α-Al2O3, Si(Al)-H(i), overall spin moment 1 μB when the defect charge is +1, 0 μB when it is 0, metastable arrangement when it is 0; HISS (remark: one charge is never the lowest (negative U); such barriers missed their lab check, and real ones can be far lower); classical capture barrier from the configuration-coordinate curves (electron capture at charge +1) 0.36 eV; Marcus capture barrier (electron capture at charge +1) 0.25 eV; classical capture barrier from the configuration-coordinate curves (hole capture at charge 0) 0.71 eV; Marcus capture barrier (hole capture at charge 0) 0.59 eV
stepped Rh(211) with one top-plane Rh atom replaced by Mg; rev-vdW-DF2; height of Mg above the clean surface's top atoms 0.25 Å; displacement of Mg from the lattice site 0.26 Å; distance from Mg to the nearest Rh 2.76 Å; Bader charge of Mg 1.37 e; largest displacement of a host atom 0.08 Å
o-HfO2 (#29), C(O)-Si(Hf), charge +2, at a 4-fold site of O, C1 symmetry, local vibrational mode: the 2nd highest of 3; RPBE at r²SCAN's lattice (remark: its lab check passed, but had no case like this; the structure may be metastable in r2SCAN); harmonic wavenumber (96-site cell, one k-point) 893 cm-1
one S atom on free-standing monolayer 1H-MoS2 with two S vacancies, one in each face and as close as they can be, permeation TS; RPBE-D3(0) on r²SCAN+rVV10 geometries (remark: bonds of the sheet break open; changing places with one of the sheet's atoms may be far easier); net spin moment 2 μB
amorphous Ga-Zn oxide (Ga:Zn = 2:1), Zn atom (neighbours O at 2.01, 2.01, 2.01 and 2.01 Å; nearest metal Zn at 2.72 Å; 6.38 Å from the defect) at an O vacancy holding one H (charge 0; as H on metal; the missing O was bonded to 2 Ga and 1 Zn; nearest metals Ga at 1.8 Å, Ga at 1.9 Å, Zn at 3.3 Å, Ga at 3.3 Å and Ga at 3.3 Å); HSE06 on r²SCAN geometries (remark: not checked against measurements; a learned potential made the glass; the structure isn't a minimum in HSE06; it may ionize in a larger cell; the isotropic part lacks core polarization; this form is never the stable one in HSE06); isotropic ⁶⁷Zn hyperfine coupling 23.3 MHz; principal ⁶⁷Zn hyperfine value (smallest in size) 22.8 MHz; principal ⁶⁷Zn hyperfine value (middle in size) 22.9 MHz; principal ⁶⁷Zn hyperfine value (largest in size) 24.2 MHz
InGaZnO4 (amorphous, low density, 4.75 g/cm³), H atom (of a hydroxyl; nearest O at 0.994 and 3.28 Å; its O has Ga at 1.91 Å (which has 4 O), Zn at 1.93 Å (3 O); H at 1.54 Å) at two interstitial H from a split H2 (charge 0; as one H on metal and a hydroxyl; the metals nearest to either H are Zn at 1.6 Å, Ga at 2.5 Å, Zn at 2.5 Å, Ga at 3.2 Å and In at 3.7 Å); LAK on r²SCAN geometries (remark: such values missed their lab check, which had only other elements; a learned potential made the glass); quadrupole coupling C_Q of ²H 0.216 MHz; field-gradient asymmetry η 0.07
zincblende GaP (#216), Mo(Ga) defect, q = -1; r²SCAN (remark: such values missed their lab check, which had only other elements; one k-point can split like atoms by about 0.3 eV); initial-state P 2p binding-energy shift from the perfect crystal (mean over 4 atoms 2.3 Å from the defect's centre) -0.56 eV; initial-state Ga 2p binding-energy shift from the perfect crystal (mean over 9 atoms 3.8 Å from the defect's centre) -0.38 eV; initial-state Ga 2p binding-energy shift from the perfect crystal (mean over 2 atoms 3.9 Å from the defect's centre) -0.37 eV
an extra Co atom in amorphous SiOₓ with x = 1.5, mean over cells' lowest sites; r²SCAN (remark: not checked against measurements; the glass is a bond-switching model); transition level above valence band (+1/0) 1.07 eV; transition level above valence band (0/-1) 1.92 eV